DFT results

DFT-r2SCAN gives NiCoW₂Si₂ (R-3m, No. 166) a V/N of 15 Å³ per atom.